Simulation summary

Formula  Method  Remark  E_exch, barrier for swapping with a top-layer atom [eV]
a single Rh adatom on two layers of pseudomorphic Cu on Rh(111)  RPBE  not checked against measurements; the program warned about an electronic state; the added element's arrangement is assumed  0.485
isolated Al adatom on one pseudomorphic Al layer grown on Cu(111)  RPBE  not checked against measurements; the adatom is metastable, as it's lower once it enters or rearranges the surface; it may sink or react before it hops; the adatom is partly embedded, or the surface buckles under it; the added element's arrangement is assumed  0.108
a single Cu adatom on W(110) with Bi in a quarter of its top layer  r²SCAN+rVV10  not checked against measurements; the adatom is metastable, as it's lower once it enters or rearranges the surface; probably depends on the cell's size; the added element's arrangement is assumed  0.827